Simulation summary

crystal, symmetry, system, method, remark, isotropic ¹⁷O hyperfine constant A_iso [MHz], ¹⁷O anisotropic HFCC A_aniso (A∥ = A_iso + 2A_aniso) [MHz], quadrupolar coupling constant χ of oxygen-17 [MHz], spin density integrated over the atom's Voronoi cell [electrons]
corundum (aluminum oxide), -, "Pt(Al) defect, charge -2, spin 1/2, about C1 symmetry, nucleus: O with 4 Al at 1.86 to 1.99 Å, 2.82 Å from the atom with the most spin", DD-PBE0 on HSE06 geometries, this charge is never the stable one, -4.69, -1.37, 2.48, 0.006
HfO2, Pca21, "N on O's site next to N on O's site, charge +1, spin 1/2, on the O site with 3 Hf at a mean 2.10 Å and the O site with 3 Hf at a mean 2.10 Å, about C1 symmetry, nucleus: O with 4 Hf at 2.14 to 2.25 Å, 3.0 Å from the atom with the most spin", PBEsol on HSE06 geometries, the electron may be partly the host's own, -4.13, -1.36, -1.16, 0.010
monoclinic ZrO2, P21/c, "C on O's site next to Hf on Zr's site, charge +3, spin 1/2, on the O site with 3 Zr at a mean 2.09 Å, about C1 symmetry, nucleus: O with 4 Zr at 2.10 to 2.32 Å, 4.22 Å from the atom with the most spin", PBEsol on HSE06 geometries, -, -6.03, -2.40, 0.62, 0.017